crystal	space group	system	method	remark	result
orthorhombic CrAuAg	Cmcm	-	DFT-PBE	-	a-axis length 8.570 Å; lattice constant b 5.024 Å; cell parameter along the c axis 9.520 Å
orthorhombic TiTaSi2	Pmmm	cell parameters taken from TiVSi2	DFT-PBE	-	electronic density of states near the Fermi level (within about 0.2 eV) 0.536 states/eV per atom; mean magnitude of the group velocity on the Fermi surface 5.241 10⁵ m/s
tetragonal K2MgH4	I4/mmm	biaxial ε_∥ = +3.6%, (001) plane	DFT-r2SCAN	-	ε(0) 8.6
cubic Hf3SnO8	P-43m	-	DFT (LDA)	-	directionally averaged hole effective mass (harmonic mean) 1.557 mₑ
tetragonal CaSn2Pb	P4/mmm	cell parameters taken from LaSn2Pb	DFT (LDA)	-	computed E_gap 0.00 eV
monoclinic ordered Sn0.375Si0.625	C2/c	-2.4% [100] uniaxial strain	DFT-PBE	-	a-axis length 8.162 Å; lattice constant b 11.88 Å; cell parameter along the c axis 9.309 Å; calculated density 4.062 g/cm3; avg. NN distance r_NN 2.446 Å; shortest Si–neighbor distance in the first coordination shell 2.347 Å
orthorhombic ordered Ca0.5Sr0.5SnO3	Pmm2	-	DFT-PBE	-	bulk modulus 125 GPa
cubic KLaHf2O6	Fm-3m	-	AM05	doubtful	directionally averaged hole effective mass (harmonic mean) 1.370 mₑ